When silicon on the aluminum site paired with silicon on the aluminum site (Si(Al)–Si(Al)) in θ-Al2O3 (space group #12) (charge +1, spin 1/2, on the Al site with 4 O at a mean 1.77 Å and the Al site with 4 O at a mean 1.77 Å, about Cs symmetry, nucleus: Al with 6 O at 1.85 to 1.99 Å, 3.28 Å from the atom with the most spin, mean of 2 alike) is calculated with r2SCAN on HSE06 geometries (remark: this charge is never the stable one; the isotropic part lacks core polarization), the isotropic hyperfine parameter a for ²⁷Al is 31.5 MHz and the axial part b of the aluminum-27 hyperfine interaction (A∥ = A_iso + 2b) is 1.68 MHz.